DFT results

We ran r2SCAN+rVV10 on the band of the bend of SiH bonded to Cl and two Ir (the higher in wavenumber of 2 such; one mode per cell) at the reacting site before the step SiH2Cl* → SiH2* + Cl* (earlier: SiH2Cl2 dissociates at its bond to Cl) on bare (111)-oriented Ir (1.0 nm² cell) (remark: not checked against measurements; one H had left the Si atom beforehand, which the equation doesn't show) and found that its infrared intensity (per cell, field normal to the surface) is 12 km/mol. When the band of the antisymmetric Si-H stretch of SiH2 bonded to Cl and Ge (one mode per cell) at the reacting site after the step SiH3Cl(g) → SiH2Cl* + H* (at neighbouring atoms of two dimers in one row (bare Si and bare Ge)) on pristine Si(001)(2×1) (2.4 nm² cell) is calculated with DFT-PBEsol (remark: not checked against measurements; the product may have lower forms), the infrared intensity (per cell, field normal to the surface) is 0.0 km/mol. We ran DFT-PBEsol on the band of the bend of OH bonded to two Hf (the 2nd highest in wavenumber of 3 such; one mode per cell) at the reacting site before the step O-H* + SiMe3(NMe2) → O-SiMe3* + HNMe2 on HfO₂ (amorphous, surface OH: 6.7 nm⁻²) (1.2 nm² cell) (remark: not checked against measurements; one small patch, and a learned potential made the glass) and found that its infrared intensity (per cell, field normal to the surface) is 9.4 km/mol. When the band of the symmetric C-H stretch of CH2 bonded to two C (one mode per cell) at the reacting site after the step O-H* + Si(nPr)Cl3 → O-Si(nPr)Cl2* + HCl on hydroxyl-covered (0001) face of alpha-Al₂O₃ with 15.3 bridged OH groups/nm² (1.4 nm² cell) is calculated with DFT-PBEsol (remark: not checked against measurements; the product may have lower forms), the infrared intensity (per cell, field normal to the surface) is 0.5 km/mol.